DFT results

CdI2-type ZrTe2 was studied in r²SCAN+rVV10, where its density equals 6.17 g/cm³, its energy above competing phases equals -72 meV/atom, its cohesive energy equals 4.69 eV/atom and its states at Fermi level equals 0.19 per eV per atom. When it is measured, the density is 6.38 g/cm³ and the cohesive energy is 4.58 eV per atom (heats of formation).
tetragonal ZrOS (P4/nmm) was studied in r2SCAN, where its density equals 5.60 g/cm³, its energy above competing phases equals 29 meV/atom and its cohesive energy equals 6.60 eV/atom. Experimentally, ZrOS (phase not stated) has a density of 4.87 g/cm³.
Within r2SCAN, BaTbSb (I4/mmm) is found to have a density of 6.37 g/cm³, an energy above competing phases of 39 meV/atom and a states at Fermi level of 0.76 per eV per atom.
ScTcAl (No. 74) was studied in r2SCAN, where its density equals 5.53 g/cm³, its energy above competing phases equals -12 meV/atom and its states at Fermi level equals 0.70 per eV per atom.
ZrSn2O6 (P42/mnm) was studied in r2SCAN, where its density equals 6.32 g/cm³, its energy above competing phases equals 46 meV/atom and its cohesive energy equals 5.66 eV/atom.
Within r2SCAN, K3AlO3 (No. 12) is found to have a density of 2.66 g/cm³, an energy above competing phases of -20 meV/atom and a cohesive energy of 4.27 eV/atom.
Within rev-vdW-DF2, Bi2O2(C4O4) (No. 12) is found to have a density of 5.53 g/cm³ and an energy above competing phases of 255 meV/atom.
Within PBEsol, Ti2ZnGe3 (Amm2) is found to have a density of 6.84 g/cm³, an energy above competing phases of 24 meV/atom and a states at Fermi level of 0.51 per eV per atom.
Within r2SCAN, NbSn (P63/mmc) is found to have a density of 7.61 g/cm³, an energy above competing phases of 415 meV/atom, a cohesive energy of 4.60 eV/atom and a states at Fermi level of 0.72 per eV per atom.
Within r2SCAN, W2B (No. 87) is found to have a density of 17.08 g/cm³, a cohesive energy of 7.64 eV/atom and a states at Fermi level of 0.524 per eV per atom. Measurements on W2B (tetragonal, I4/mcm) find a density of 17.09 g/cm³ (theoretical density).
Pr4Ge2Cl3 (No. 164) was studied in rev-vdW-DF2, where its density equals 5.33 g/cm³, its energy above competing phases equals 15 meV/atom and its states at Fermi level equals 0.31 per eV per atom.
Within PBEsol, Ga2GeTe (No. 122) is found to have a density of 5.37 g/cm³ and an energy above competing phases of -1 meV/atom.